crystal & space group & system & functional & remark & substitution energy [eV] \\
\hline
tetragonal In1 Pt1 Rh2 & #139 & cadmium substituting for indium ($\mathrm{Cd_{In}}$), site fraction 1/8 & PET-MAD-S 1.6 (machine-learned potential) & - & 0.8 \\
zinc-blende HgSe & F-43m & Sn substituting for Hg, 1 in 16 & SCAN+rVV10 & doubtful: it includes the strain energy of another functional's geometry & 0.4 \\
monoclinic B2 S4 Sr1 & #9 & chlorine substituting for sulfur ($\mathrm{Cl_{S}}$) (site 2 of 4), site fraction 1/24 & HSE06 hybrid DFT & - & 1.6 \\
orthorhombic Bi1 Ga1 O4 & #65 & nitrogen substituting for oxygen ($\mathrm{N_{O}}$) (next to 1 Bi and 2 Ga), site fraction 1/16 & DFT (PBEsol) & - & 4.3 \\
rhombohedral In1 Sb1 Sn1 & #160 & thallium substituting for indium ($\mathrm{Tl_{In}}$) (site 1 of 2), site fraction 1/8 & DFT (PBEsol) & - & 0.0 \\
tetragonal Nb1 Si2 Ta2 & #127 & manganese substituting for niobium ($\mathrm{Mn_{Nb}}$), site fraction 1/6 & DFT (PBEsol) & - & 0.8 \\
SrZn11 & I41/amd & Ag substituting for Zn (site 3 of 3), 1 in 22 & r2SCAN meta-GGA & - & 0.1 \\
zeta′-Au$_5$Sn & - & lutetium substituting for gold ($\mathrm{Lu_{Au}}$) (next to 10 Au and 2 Sn), site fraction 1/20 & HSE06 hybrid DFT & doubtful & -2.1 \\
WZnAl2 & I4/mmm & Ga substituting for Al, 1 in 18 & DFT (PBEsol) & - & 0.2 \\
Sn3GeS3Se5 & P3m1 & Nb substituting for Sn (site 2 of 3), 1 in 12 & r2SCAN+rVV10 & - & -1.4 \\
trigonal C2 In2 V1 Zr3 & #156 & phosphorus substituting for carbon ($\mathrm{P_{C}}$) (next to 3 V and 3 Zr), site fraction 1/8 & PET-OMat-S (machine-learned potential) & - & -0.6 \\
L12 Au$_3$Cu & - & hafnium substituting for gold ($\mathrm{Hf_{Au}}$), site fraction 1/24 & r2SCAN meta-GGA & - & -1.2 \\
La8P3NS3 & R-3m & Te substituting for S, 1 in 6 & DFT (PBEsol) & - & 1.7 \\
tetragonal Cr1 Hf2 Si2 & #127 & tungsten substituting for chromium ($\mathrm{W_{Cr}}$), site fraction 1/6 & DFT (PBEsol) & - & -0.3 \\
orthorhombic Al1 In2 Sc5 & #69 & zinc substituting for aluminum ($\mathrm{Zn_{Al}}$), site fraction 1/4 & vdW-DF3-opt2 & doubtful: it includes the strain energy of another functional's geometry & 0.6 \\
rhombohedral Rh4 Sc2 Sn1 Zn1 & #166 & lithium substituting for zinc ($\mathrm{Li_{Zn}}$), site fraction 1/4 & N12 & doubtful: it includes the strain energy of another functional's geometry & 0.9 \\
orthorhombic Ir5 Pt1 W2 & #38 & silver substituting for iridium ($\mathrm{Ag_{Ir}}$) (site 2 of 3), site fraction 1/20 & r2SCAN meta-GGA & - & 2.0 \\
rhombohedral Ca3 O1 Zn1 & #166 & nitrogen substituting for oxygen ($\mathrm{N_{O}}$), site fraction 1/7 & SevenNet-l3i5 (machine-learned potential) & - & 3.2 \\
monoclinic La1 Ni2 O4 & #15 & barium substituting for lanthanum ($\mathrm{Ba_{La}}$), site fraction 1/4 & HSE06 hybrid DFT & doubtful: the cells may be in different spin or electronic states, so their differences needn't come from the stated change & 3.2 \\
tetragonal Mg3 Pd4 Ta1 & #123 & hafnium substituting for tantalum ($\mathrm{Hf_{Ta}}$), site fraction 1/4 & SevenNet-0 (machine-learned potential) & - & -0.6 \\
trigonal copper germanium selenide & #157 & silicon substituting for germanium ($\mathrm{Si_{Ge}}$), site fraction 1/6 & r2SCAN meta-GGA & - & -0.4 \\
monoclinic ordered Cd$_{0.2}$Hg$_{0.8}$Se$_{0.6}$Te$_{0.4}$ & #5 & bismuth substituting for selenium ($\mathrm{Bi_{Se}}$) (site 1 of 3), site fraction 1/9 & DFT-LDA & doubtful: it includes the strain energy of another functional's geometry & 1.3 \\
orthorhombic ordered LaGa$_{0.5}$Al$_{2.5}$ & #38 & cadmium substituting for gallium ($\mathrm{Cd_{Ga}}$), site fraction 1/4 & HSE06 hybrid DFT & - & 0.8 \\
scheelite lutetium vanadate & - & titanium substituting for lutetium ($\mathrm{Ti_{Lu}}$), site fraction 1/4 & WC & doubtful: it includes the strain energy of another functional's geometry & 2.9 \\
hexagonal Al1 Sn3 Zr5 & #193 & boron substituting for aluminum ($\mathrm{B_{Al}}$), site fraction 1/4 & SG4 & - & -0.3 \\
orthorhombic ordered HgS$_{0.25}$Se$_{0.75}$ & #31 & chlorine substituting for selenium ($\mathrm{Cl_{Se}}$) (site 1 of 2), site fraction 1/12 & vdW-DF2 & doubtful: it includes the strain energy of another functional's geometry & -0.6 \\
BaZn3P3 & Pm-3n & Mg substituting for Zn, 1 in 12 & r2SCAN meta-GGA & - & -0.3 \\
trigonal Cd1 S4 Te2 Zn5 & #156 & arsenic substituting for sulfur ($\mathrm{As_{S}}$) (site 4 of 4), site fraction 1/16 & AM05 & doubtful: it includes the strain energy of another functional's geometry & 2.3 \\
Ca2Pt4GaSi3 & C222 & As substituting for Si (5-fold site), 1 in 9 & rev-vdW-DF2 & doubtful: it includes the strain energy of another functional's geometry & 0.5 \\
rhombohedral cadmium carbodiimide & #166 & aluminum substituting for cadmium ($\mathrm{Al_{Cd}}$), site fraction 1/8 & SevenNet-l3i5 (machine-learned potential) & - & -2.5 \\
monoclinic Ca5 P8 & #12 & potassium substituting for calcium ($\mathrm{K_{Ca}}$) (site 1 of 3), site fraction 1/10 & r2SCAN+rVV10 & doubtful: it includes the strain energy of another functional's geometry & 2.9 \\
monoclinic ordered PbZr$_{0.5}$Ti$_{0.5}$O$_3$ & #8 & hydrogen substituting for oxygen ($\mathrm{H_{O}}$) (next to 2 Zr), site fraction 1/18 & HSE06 hybrid DFT & doubtful: the cell isn't fully relaxed & 4.4 \\